At the PET-MAD-S 1.6 (machine-learned potential) level, P2SiZn(11-20) surface in R3m, No. 160 (film thickness 7.6 Å) shows a surface energy γ of 0.7 J/m2.